{"formula": "Al₈O₁₄Sn", "sg": "Pmc2₁, no. 26", "xc": "r²SCAN", "E_form [eV/atom]": -2.96}
{"formula": "KPbP", "sg": "P63mc", "xc": "HSE", "calculated direct band gap [eV]": 1.03, "calculated Eg^SOC [eV]": 0.85}
{"formula": "Sr3AlSb3", "sg": "Cmce", "case": "(010) surface, slab: large", "xc": "the study of adsorption in HSE06+D4 (starting from r²SCAN+rVV10's structures)", "remark": "at this coverage", "H adsorption energy (HSE06+D4) [eV]": -1.09}
{"formula": "Ba₂Cu₄LaO₈", "sg": "Cmmm, no. 65", "xc": "r²SCAN", "mass per unit volume [g/cm3]": 6.32, "cohesive energy [eV/atom]": 4.96, "density of states at the Fermi energy [per eV per atom]": 0.142}